{"formula": "amorphous InGaZnO4 quenched at 3 K/ps", "case": "O atom (bonded to 3 In; 3.21 Å from the defect) at interstitial H (charge -1; as H on metal; nearest metals Zn at 1.7 Å, Zn at 1.9 Å, In at 2.2 Å, Ga at 2.7 Å and Ga at 3.1 Å)", "xc": "DFT-r2SCAN", "remark": "such values missed their lab check; a learned potential made the glass; usually not the lowest form at this charge; includes a lasting rearrangement of the glass", "nuclear quadrupole coupling constant C_Q of ¹⁷O [MHz]": 4.39, "asymmetry parameter η of the electric field gradient tensor": 0.72}